Simulation summary

[harmonic transition-state theory on RPBE//rev-vdW-DF2] 1,3-cyclohexadiene dissociation (C6H8* → cyclo-CH₂CHCHCHCHCH* + H*) on Ru(10-15), chd: 1,3-cyclohexadiene: log10(kf/s⁻¹) at 200 °C = 10.1, log10(kf/s⁻¹) at 300 °C = 10.6, log10(kf/s⁻¹) at 400 °C = 10.9, log10 kb (s⁻¹ per site, unit coverages) at 300 °C = 6.7, log₁₀ of the surface reaction probability per collision from the gas phase at 300 °C = 0.0
[PBEsol] polar orthorhombic ZrO₂ (space group 29) with cation-site Sr at 3.12% and compensating O vacancies on 1.56% of the O sublattice, (111) film at -2% biaxial strain, one quasi-random Zr31SrO63 cell, single domain, axis 1 the long one and 3 along the polarization as counted from fluorite (remark: not checked against measurements): piezoelectric stress constant e33 = -2.17 C/m², piezoelectric stress constant e31 = -1.13 C/m², piezoelectric stress constant e32 = -2.15 C/m², piezoelectric stress constant e15 = -0.16 C/m², piezoelectric stress constant e24 = 0.73 C/m²
[LAK on r2SCAN geometries] amorphous InGaZnO4, Ga atom (with a share of the trapped electrons; neighbours O at 1.83, 1.89 and 1.91 Å; nearest metal In at 2.66 Å; 1.68 Å from the defect) at an O vacancy (charge 0; the missing O was bonded to 1 In, 1 Ga and 1 Zn; nearest metals In at 1.6 Å, Ga at 1.7 Å, Zn at 2.2 Å, Zn at 3.0 Å and Ga at 3.6 Å) (remark: such values missed their lab check; a learned potential made the glass): ⁷¹Ga C_Q = -12.5 MHz, quadrupole asymmetry parameter η = 0.74
[DD-PBE0 on HSE06 geometries] 4H-SiC in #186, F–vacancy defect pair (F(C)–V(Si)), 4H polytype, charge +1, spin 1, on the hexagonal site of Si and the quasi-cubic site of C, about Cs symmetry (remark: such values missed their lab check; not corrected for spin contamination; values under 150 MHz may be the supercell's): spin-spin dipolar zero-field splitting parameter D = 1844 MHz, unsigned ZFS E value (electron spin dipolar term only) = 32 MHz